According to r²SCAN+rVV10 on rescaled r²SCAN geometries, one H atom captured by the B monovacancy in hafnium diboride (HfB2) [P6/mmm] (remark: not checked against measurements) has a log10 of the vacancy concentration per host atom required to trap 50% of the H at 100 °C of -27.9, a log10 of the vacancy concentration per host atom required to trap 50% of the H at 400 °C of -15.8 and a log10 of the vacancy concentration per host atom required to trap 50% of the H at 800 °C of -10.3.